Calculated properties

1. Ga3Al2As3Sb2 (space group No. 119), (100) slab, 4.2-Å-thick slab: PBE electron affinity 4.00 eV
2. BeGa2O4 (space group No. 11): LDA volume 11.0 Å³ per atom
3. ordered In0.5Ga0.5Se (space group No. 186), two-dimensional crystal, 2L: PBE+D3(BJ) (remark: doubtful) electron affinity 4.34 eV
4. TiSnO4 (space group P21/c): r2SCAN (remark: doubtful: it includes the strain energy of another functional's geometry) formation energy -2.47 eV per atom